Calculated properties

## PtCo2Fe6 (Immm)
HSE06 results
net magnetic moment μ: 2.50 μB per atom

## Cr2O3 (Immm), (010)-oriented surface, 3.9 Å film
PBEsol+U results
remark: not the ground state
net magnetic moment μ: 1.20 μB per atom

## Pt2Fe4Pd (Cm)
r²SCAN results
net magnetic moment μ: 1.86 μB per atom

## Ga4CuCo5 (P4/mmm), (110)-oriented surface, 6.0 Å film
HSE06 results
net magnetic moment μ: 0.77 μB per atom

## Fe2CoNi4 (I4/mmm), (110) surface, 5.2 Å film
r²SCAN results
net magnetic moment μ: 1.58 μB per atom

## MnGeCl4 (C2/m)
PBEsol+SOC results
net magnetic moment μ: 0.83 μB per atom

## CuCo3Ru (R3m), (11-20)-oriented surface, 7.6 Å film
GGA-PBEsol results
net magnetic moment μ: 1.04 μB per atom

## Au3Mn, (100)-oriented film, about 8 Å thick, with Cu for the outermost Au
HSE06 results
net magnetic moment μ: 1.14 μB per atom